Computed values

transition-state theory with Eckart tunneling on r2SCAN-D4//ωB97X-D3(BJ) run on ligand-exchange pathway from TaF5 + In(CH3)3 to Ta(CH3)F4 + In(CH3)2F in the gas phase (remark: not checked against measurements; in ωB97M-V at 300 °C it's limited by the products' separation, so only an upper bound; overstated, as the saddle lies below the reactants) finished: log10 of the high-pressure-limit rate constant (cm³ molecule⁻¹ s⁻¹) at 100 °C = -15.5, log10 of the high-pressure-limit rate constant (cm³ molecule⁻¹ s⁻¹) at 200 °C = -14.1, log10 of the high-pressure-limit rate constant (cm³ molecule⁻¹ s⁻¹) at 300 °C = -13.2, log10 of the high-pressure-limit rate constant (cm³ molecule⁻¹ s⁻¹) at 400 °C = -12.6